Calculated properties

rhombohedral Sc2Rh3In (R-3m)
functional: r2SCAN
energy of formation: -0.66 eV/atom

N2S3O5 (P21/c)
functional: r2SCAN+rVV10
density: 2.44 g/cm³
energy above competing phases: 207 meV/atom
cohesive energy: 3.91 eV/atom

tetragonal SrRuSi (P4/nmm)
functional: r2SCAN
net moment: 0.00 μB/atom

L12 Zr3Al, (100) surface
functional: the study of adsorption in BEEF-vdW (on RPBE's structures)
spread of the adsorption energy of H over BEEF-vdW's ensemble: 0.08 eV

Pm2HgSe (P4/mmm)
functional: r2SCAN
density: 8.37 g/cm³
energy above competing phases: 74 meV/atom
states at Fermi level: 0.75 per eV per atom

tetragonal KLi2PS4 (I-42m)
functional: DD-r2SCANH
computed band gap: 4.44 eV

tetragonal MgPd5Sb (P4/mmm), (111) surface
functional: r2SCAN
work function: 4.63 eV

orthorhombic Ba2SnTe3 (Pnma)
functional: HSE06
computed least direct gap: 1.55 eV

tetragonal Ga2TeSe2 (I41md), (110) surface
functional: r2SCAN+rVV10
semilocal electron affinity: 3.62 eV
semilocal ionisation energy: 5.64 eV

Cu2ZnSiSe3S (Cm)
functional: HSE06
complexity factor of the holes in HSE06: 1.2
hole mass in HSE06, in the lightest direction: 0.35 mₑ
hole mass in HSE06, in the heaviest direction: 1.95 mₑ
least vertical distance from the holes' band to the next, near its edge, in HSE06: 0.06 eV
assured complexity factor of the holes in HSE06: 1.2
assured density-of-states mass of the holes in HSE06: 0.72 mₑ

hexagonal BaIn2P2 (P63/mmc)
functional: r2SCAN+rVV10
energy of formation: -0.76 eV/atom

monoclinic BaMgNi (P21/m)
functional: r2SCAN+rVV10
density: 4.10 g/cm³
energy above competing phases: 63 meV/atom
cohesive energy: 3.02 eV/atom
states at Fermi level: 0.53 per eV per atom